Calculated properties

formula	symmetry	case	functional	remark	result
VRh3	Pm-3m	Mo substituting for Rh, 1 in 24	r2SCAN+SOC	-	average DOS within approximately ±0.4 eV of the Fermi level 0.716 states/eV per atom
ScFe$_{12}$ intermetallic	Immm, No. 71	neutral point defect V$_{\mathrm{Fe}}$ (site 2 of 3), 26-atom cell	r2SCAN	-	average outward displacement of the defect's nearest neighbors 0.026 Å; maximum atomic displacement in the host lattice 0.408 Å
(110) LaPSe surface	Pnma, No. 62	10.3 Å film	r2SCAN+rVV10	-	surface energy γ 0.9 J m-2
Pb4S3Se	Cmmm	P substituting for S (site 3 of 3), 1 in 12	PBEsol	-	energy of substitution 1.7 eV
Co$_{4}$PtNi$_{4}$ intermetallic	I4/mmm, No. 139	(110) face, 21.2 Å film	r2SCAN+rVV10	doubtful: the run may have ended in a false, metastable or unconverged electronic or spin state	work function 4.9 eV
monoclinic InVO4	C2/m	-	PBEsol+DMFT	-	largest paramagnetic-state d-shell local moment at long times 0.053 μ_B; largest instantaneous d-shell magnetic moment 1.479 μ_B
HfRu2FeC	P4/mmm	neutral Ru vacancy, 30-atom cell, from the pure elements	r2SCAN	doubtful: the cells may be in different spin or electronic states, so their differences needn't come from the stated change	defect formation enthalpy ΔH$_{f}$ 0.7 eV
Sb$_{6}$Se$_{2}$Te$_{7}$	Cm, No. 8	ultrathin sheet, 2 layers	mTASK	-	calculated lowest direct band-gap energy E$_{dir}$ 0.880 eV
RuCoAl$_{2}$ intermetallic	Pmm2, No. 25	neutral point defect V$_{\mathrm{Al}}$ (next to 6 Al, 2 Co and 6 Ru), 24-atom cell, from the pure elements	HSE06	doubtful: it includes the strain energy of another functional's geometry	defect formation enthalpy ΔH$_{f}$ 5.3 eV
Ta2RuCoSi2	R-3m	(11-20) surface, 3.9 Å film	HISS+SOC	-	calculated energy gap 0.0 eV
Rb$_{3}$TaS$_{2}$Se$_{2}$	Fmm2, No. 42	neutral point defect V$_{\mathrm{Rb}}$ (next to 4 S and 2 Se), 32-atom cell, from the pure elements	PET-OMat-S (machine-learned potential)	-	defect formation enthalpy ΔH$_{f}$ 2.4 eV
Rb$_{4}$PtAs$_{2}$ (rubidium platinum arsenide)	R-3m, No. 166	(11-20) face, 8.7 Å film	PBEsol	-	surface energy γ 0.3 J m-2
MgYAlGe$_{2}$ (magnesium yttrium aluminum germanide)	P3m1, No. 156	(11-20) face, 6.4 Å film	HSE06	-	conduction band minimum below the vacuum level 4.2 eV
Ba$_{4}$Sr$_{2}$Ca$_{3}$ intermetallic	C2/m, No. 12	(100) face, 9.4 Å film	r2SCAN	-	work function 2.3 eV
Cd$_{3}$ZnSe$_{3}$Te	R3m, No. 160	neutral point defect V$_{\mathrm{Te}}$, 32-atom cell	HSE06	-	average outward displacement of the defect's nearest neighbors -0.378 Å; maximum atomic displacement in the host lattice 0.703 Å
Pd$_{3}$Sn intermetallic	I4/mmm, No. 139	(100) face, 8.1 Å film	rev-vdW-DF2	doubtful: it includes the strain energy of another functional's geometry	surface energy γ 1.6 J m-2
CoNiCu intermetallic	P4/nmm, No. 129	(100) face, 6.2 Å film	SCAN+rVV10	doubtful: it includes the strain energy of another functional's geometry	surface energy γ 2.6 J m-2
HoSF	P4/nmm	(100) surface, 3.7 Å film	PBEsol	-	net magnetization 1.3 Bohr magnetons per atom
SrTeO4	C2/c	-	r2SCAN+SOC	-	calculated widest band gap in the vicinity of the Fermi level 2.431 eV; calculated highest occupied to lowest unoccupied eigenvalue gap 2.431 eV
(100) KMoPO$_{5}$Cl surface	P4/nmm, No. 129	6.4 Å film	HSE06	-	net magnetization 0.1 Bohr magnetons per atom
IrGeP	Pmn21	neutral Ge-on-Ir antisite, 24-atom cell	r2SCAN	-	average outward displacement of the defect's nearest neighbors 0.085 Å; maximum atomic displacement in the host lattice 0.187 Å
Hf$_{6}$ZrNbN$_{8}$ (hafnium zirconium niobium nitride)	Cm, No. 8	-	r2SCAN	-	cell parameter a 5.540 Å; b 3.199 Å; lattice constant c 20.91 Å
LaAuAgGe$_{2}$ (lanthanum gold silver germanide)	I-4m2, No. 119	point defect Ni$_{\mathrm{Au}}$, 11.1% Ni	r2SCAN	-	average DOS within approximately ±0.4 eV of the Fermi level 0.289 states/eV per atom
TaMoO$_{4}$ (tantalum molybdenum oxide)	I4$_{1}$md, No. 109	(100) face, 6.9 Å film	r2SCAN	-	average nearest-neighbor distance 1.919 Å; film thickness measured between the outermost atomic centers 6.884 Å; closest atom–atom distance 1.837 Å